Compound & Symmetry & Functional & Mean distance from S to its 5 nearest neighbours [Å] & Mean distance from Se to its 5 nearest neighbours [Å] \\
\hline
Li4Bi4Se3S & Cm & r²SCAN & 2.503 & 2.614 \\